Calculated properties

Formula & Space group & System & Method & Change of the net moment by a vacancy [μB] \\
\hline
MgIn2S4 & Fd-3m & neutral S monovacancy (V(S)) & r2SCAN+rVV10 & 0.00 \\